We ran r2SCAN on the 193Ir Mössbauer spectrum of Sc2Rh3Ir3B4 (P2/m) and found that its mean IS (vs. metallic Ir) is -0.03 mm/s.
When NiAg2Zn5 (I4/mmm) is calculated with r2SCAN, the ratio of absorption cross-section to particle volume for a small sphere suspended in water at wavelengths of 400 to 700 nm is 17 μm²/μm³ and the ratio of absorption cross-section to particle volume for a small sphere suspended in water at wavelengths of 700 to 1350 nm is 3.9 μm²/μm³.
We ran r2SCAN on Mg6AgIn2 (P-62m) and found that its ratio of absorption cross-section to particle volume for a small sphere suspended in water at wavelengths of 400 to 700 nm is 7.7 μm²/μm³ and its ratio of absorption cross-section to particle volume for a small sphere suspended in water at wavelengths of 700 to 1350 nm is 2.1 μm²/μm³.
When NbMnFeGa (F-43m) is calculated with r2SCAN, the unscreened free-carrier plasma energy ħω_p is 2.91 eV, the lowest volume plasmon energy Ep is 17.17 eV, the total solar absorptance of an opaque surface is 46 %, the T_vis of a 10 nm film is 19 % and the mean imaginary part of the interband dielectric function from 800 to 2500 nm is 35.
When BaNi4O8 (R-3m) is calculated with r2SCAN+U, the modulus of rigidity (G) is 45.6 GPa, the modulus of elasticity is 118 GPa, the Poisson coefficient is 0.30, the D_calc is 4.68 g/cm^3, the bulk modulus (K) is 93.9 GPa and the universal anisotropy index A^U is 3.5.
We ran r2SCAN on Cs2PbF4 (I4/mmm) and found that its average volume per atom is 24.8 Å3/atom.
We ran r2SCAN on Zr4Co2Zn5 (P2/m) and found that its maximum ρλ over the transport axes is 26.0 ×10⁻¹⁶ Ω m².
We ran r2SCAN on Zr2Cu2Al3 (Cmcm) and found that its Im ε_inter at ħω = 3 eV is 12 and its Im ε_inter at ħω = 5 eV is 12.